Compound & System & Method & Remark & Result \\
\hline
amorphous InGaO_x (In/Ga = 3/1) & O atom (bonded to 3 In and 1 Ga at 1.82 to 2.44 Å), quenched sample no. 8, free of defects & DFT-r2SCAN & such values missed their lab check; a learned potential made the glass & quadrupole coupling C_Q of ¹⁷O 2.96 MHz; field-gradient asymmetry η 0.56 \\
amorphous In-Zn oxide (In:Zn = 2:1) & O atom (bonded to 3 In; 3.07 Å from the defect) at an O vacancy holding one H (charge -1; as H on metal; the missing O was bonded to 3 In; nearest metals In at 1.8 Å, In at 2.1 Å, In at 2.7 Å, In at 3.5 Å and In at 3.6 Å) & HSE06 on r²SCAN geometries & such values missed their lab check; a learned potential made the glass; it may ionize in a larger cell; metals trap two of the electrons, and in HSE06 such forms are almost never as stable as charge +1 & quadrupole coupling C_Q of ¹⁷O 5.54 MHz \\
the reaction Mo(PhEt)2* → Mo(cyclo[C(CHCH3)CHCHCHCHCH])(PhEt)* + H* on Mo(321) precovered with 7.8 O per nm² & 1.67 nm² cell, PhEt: ethylbenzene & r²SCAN+rVV10//rev-vdW-DF2 & the same calculation in rev-vdW-DF2 missed its lab check on clean surfaces' barriers; a pose with a barely broken bond is lower; an adsorbate's ring lies on the surface, and has nearly left its metal; an adsorbed state may be short-lived & activation barrier from the adsorbed reactant 0.54 eV \\
wurtzite Al$_{0.75}$Sc$_{0.25}$N co-doped with Be on 8.33% of cation sites and O on 8.33% of anion sites & stress-free, single Al$_{32}$Sc$_{12}$Be$_4$N$_{44}$O$_4$ special quasirandom structure, collective polarization reversal through the hexagonal-BN-like intermediate & HSE06 on r²SCAN+rVV10 geometries & - & calculated band gap (at the transition state) 3.20 eV \\
amorphous GaZnO_x (Ga/Zn = 5/1) & Ga atom (bonded to 4 O at 1.83 to 1.90 Å) (the lower in coupling of 2 such), quenched sample no. 3, free of defects & HSE06 on r²SCAN geometries & such values missed their lab check; a learned potential made the glass & quadrupole coupling C_Q of ⁷¹Ga 13.0 MHz \\
interstitial O near the interface of a-SiO$_2$ on a-InGaZnO$_4$ (interface model 2) & a-InGaZnO$_4$, distance to interface 2 = 4.0 Å, q = +2: bonds to 2 In + 1 Zn, q = -2: bonds to 2 In + 1 Zn & HISS & one site in one model; the defect moves or rebonds away from this site; not converged with the cell's size; the same calculation in HSE06 missed its lab check & transition level above valence band of amorphous InGaZnO4 (0/-2) 2.38 eV \\
amorphous In-Ga-Zn oxide (In:Ga:Zn = 1:3:6) & O atom (bonded to 1 Ga and 3 Zn; 3.27 Å from the defect) at an O vacancy holding two H (charge +2; as one H on metal and a hydroxyl; the missing O was bonded to 4 Zn; nearest metals Zn at 1.8 Å, Zn at 2.1 Å, Zn at 2.7 Å, Zn at 2.9 Å and Ga at 3.5 Å) & DFT-r2SCAN & not checked against measurements; a learned potential made the glass; without the cell's charged background, about 0.2 eV higher per unit of positive charge; with the core hole its sign may differ & initial-state O 1s binding-energy shift (relative to its element's mean in the defect-free film) -0.20 eV; initial-state O 1s binding-energy shift (relative to the same atom without the defect) 0.30 eV \\
O on N's site with added H near the interface of Al2O3 on GaN(0001) & distance from interface 1 4.1 Å, within GaN, (0001) Ga-face in contact with Al$_2$O$_3$ & HISS & one site in one model; the passivant doesn't stay bonded at the defect; its depth differs with its charge; not checked against measurements & passivation reaction energy (negative if exothermic) exchanging atoms with H2 molecules (Fermi level at mid-gap of GaN) 0.38 eV \\